{"compound": "pyrite-type MgTe2", "space_group": "Pa-3, #205", "system": "(111)-plane biaxial strain: +3%", "method": "PBEsol", "remark": "doubtful", "mean electron mass [m_e]": 0.48}
{"compound": "MoSSe3Ta", "space_group": "P3m1, #156", "system": "(0001)-plane biaxial strain: +1%", "method": "PBE+D3(BJ)", "lattice constant a [Å]": 3.354, "lattice constant c [Å]": 12.44, "density [g/cm³]": 7.480, "mean distance to the nearest neighbour [Å]": 2.524, "shortest distance from Ta to its first shell of neighbours [Å]": 2.465, "longest distance from Ta to its first shell of neighbours [Å]": 2.595}
{"compound": "Hf2O8SiSn", "space_group": "Cmm2, #35", "method": "HSE06@PBE", "calculated band gap [eV]": 4.52}
{"compound": "Al2AsGa2N3", "space_group": "Cm, #8", "method": "LDA", "energy of formation [eV/atom]": -0.73}
{"compound": "Mg2STe2Zn", "space_group": "P3m1, #156", "method": "MACE-MPA-0+D3(BJ) (machine-learned potential)", "energy of formation [eV/atom]": -0.72}
{"compound": "MoSbF", "space_group": "P-6m2", "method": "LDA", "density of states within about 0.2 eV of the Fermi level [states/eV per atom]": 0.817, "spin polarisation near the Fermi level [%]": 46.52, "largest spin moment on one atom [μB]": 1.276}
{"compound": "Hf2InC MAX phase", "space_group": "P63/mmc", "method": "PET-MAD-S 1.6 (machine-learned potential)", "volume [Å³/atom]": 17.5}
{"compound": "CaCuO12V4", "space_group": "P-1, #2", "system": "(001)-plane biaxial strain: +1.5%", "method": "PBE", "volume [Å³/atom]": 14.3}
{"compound": "Al3As2GaP2", "space_group": "Pm, #6", "system": "under uniaxial strain of +2.4% in the [001] direction, other dimensions fixed", "method": "GLLB-SC", "hole mass (harmonic mean over directions) [m_e]": 0.297}
{"compound": "N5Ti4Zr", "space_group": "Immm, #71", "system": "(001)-plane biaxial strain: +2%", "method": "WC", "density of states within about 0.2 eV of the Fermi level [states/eV per atom]": 0.441}
{"compound": "L10 AgAu", "space_group": "P4/mmm, #123", "method": "PBEsol", "density of states within about 0.2 eV of the Fermi level [states/eV per atom]": 0.236, "mean Fermi velocity [10⁵ m/s]": 11.69}
{"compound": "CN2Nb3", "space_group": "Immm, #71", "method": "rev-vdW-DF2", "remark": "doubtful: it includes the strain energy of another functional's geometry", "energy of formation [eV/atom]": -1.03}